Computed values

r2SCAN gives Ga8Pt3U3 (No. 71) a theoretical band-gap energy of 0.00 eV.

HSE06 predicts that Sr2LaSbO6 (P21/c) has a theoretical band-gap energy of 5.52 eV.

HSE06 predicts that BiO2Tl (No. 15) has a theoretical band-gap energy of 2.16 eV.

r2SCAN+U predicts that CsF3Mo (No. 140) has a theoretical band-gap energy of 2.95 eV.

DD-r2SCANH with spin-orbit coupling predicts that sodium tin trifluoride (NaSnF3) (No. 161) has a theoretical band-gap energy of 6.92 eV.

PBE predicts that Li2NiO4Ti (No. 74) has a theoretical band-gap energy of 1.01 eV.

r2SCAN+U gives CrO4Ti (No. 88) a theoretical band-gap energy of 0.00 eV.

r2SCAN predicts that Na4CdS3 (Imm2) has a theoretical band-gap energy of 2.50 eV.